Computed values

optB86b-vdW run on hexagonal Os (osmium) (P63/mmc) finished: Debye temperature from elastic constants = 470.8 K; vs observed: Debye temperature = 500 K (0 K)
PBE+D3(BJ) run on trigonal In2SeS (P3m1) finished: cell volume per atom = 27.4 A^3/atom
WC run on hexagonal AlNiY (P-62m) (remark: doubtful: it includes the strain energy of another functional's geometry) finished: enthalpy of formation = -0.62 eV/atom
PBE+U run on orthorhombic NiAgY4O8 (Cmmm) finished: largest local magnetic moment (spin contribution) = 1.580 μ_B
PET-MAD-S 1.6 (machine-learned potential) run on Ba3GeSe4 (Pm-3m) finished: polycrystalline P-wave velocity = 3.915 km/s, polycrystalline transverse sound velocity = 2.209 km/s, Debye temperature from elastic constants = 226.5 K
LDA run on cubic CoTa (Pm-3m) (remark: not the ground state) finished: net magnetization = 0.00 Bohr magnetons per atom
vdW-DF run on rock-salt AgCl (Fm-3m), +3% biaxial strain in the (110) plane, other dimensions held finished: theoretical E_g (direct) = 2.845 eV; vs observed: unstrained AgCl (Fm-3m): smallest direct gap = 5.15 eV
AM05 run on rhombohedral SnMg2GeO6 (R3) finished: cell volume per atom = 10.7 A^3/atom
PBE run on cubic Rb3PBr6 (Fm-3m) finished: crystal density = 3.213 g cm⁻³, mean NN distance = 2.962 Å, length of lattice vector a = 11.66 Å, average Rb-site bond length (first coordination sphere) = 3.957 Å
PBE+D3(BJ) run on monoclinic AlGa3Sb4 (Cc) finished: enthalpy of formation = -0.11 eV/atom
HSE06@PBE run on AlB2N2P (P3m1) finished: theoretical E_g (direct) = 2.241 eV
PBE run on orthorhombic NbTa2C3 (Immm) finished: cell volume per atom = 11.2 A^3/atom
GFN1-xTB (tight binding) run on trigonal SnSi5 (P3m1) finished: wavenumber of the lowest-lying optical phonon at the Brillouin zone centre (negative if imaginary) = 51.53 cm-1
PBE+D3(BJ) run on trigonal Sn3S2Se4 (P3m1) finished: length of lattice vector a = 3.778 Å, cell length c = 17.79 Å, crystal density = 5.559 g cm⁻³, mean NN distance = 2.668 Å
LDA run on cubic PbGe (F-43m), -1.6% [111] uniaxial strain finished: cell volume per atom = 30.9 A^3/atom
r²SCAN run on L12 FePd3 (Pm-3m) finished: net magnetization = 1.11 Bohr magnetons per atom; vs observed: saturation moment per atom = 1.09 μB (Cu3Au type, 0 K, ordered state)